| formula | system | functional | IE of occupied level 1, numbered from the top with degenerate levels merged [eV] |
|---|---|---|---|
| gaseous Li(OAc) | name: (acetato)lithium | G0W0@ωB97X-D3(BJ)//ωB97X-D3(BJ) | 10.2 |